First-principles data

1. BiOBr (001)/Ge (100) heterostructure: r2SCAN+rVV10 with HSE06 band edges hole barrier from BiOBr into Ge -3.14 eV, electron barrier from Ge into BiOBr -1.02 eV
2. Ir(111) on YF3(001) (β-YF3 structure): r2SCAN+rVV10 interfacial separation 2.23 Å
3. Fm-3m Ag(100) on Fm-3m BaS(100): r2SCAN+rVV10 (remark: this method failed a lab check: work of separation) interface separation energy 0.696 J/m^2
4. Cu3TaTe4 (110)/CuGaSe2 (101) heterostructure: r2SCAN+rVV10 with HSE06 band edges hole barrier from Cu3TaTe4 into CuGaSe2 -0.00130 eV, electron barrier from CuGaSe2 into Cu3TaTe4 0.268 eV
5. Pmc21 AlGaN2(010) [wurtzite (10-10)] on Pnnm InS(101): r2SCAN+rVV10 interface separation energy 1.46 J/m^2, shortest interatomic distance across the interface 2.23 Å, interface dipole potential -0.0164 eV
6. TiTe2 (0001)/TiC (100) stack: r2SCAN+rVV10 interface separation energy 0.483 J/m^2, shortest interatomic distance across the interface 3.13 Å, contact potential difference Φ(TiTe2) − Φ(TiC) 0.284 eV
7. AlGaAs2 (100) [zincblende (110)]/Ca2SnO4 (010) stack, coincidence cell 3: r2SCAN+rVV10 interface separation energy 2.20 J/m^2, shortest interatomic distance across the interface 1.78 Å, interface dipole potential 0.107 eV
8. PbO on MoSi2N4: r2SCAN+rVV10 with HSE06 band edges (remark: this method failed a lab check: barrier for holes) hole barrier from MoSi2N4 into PbO -0.700 eV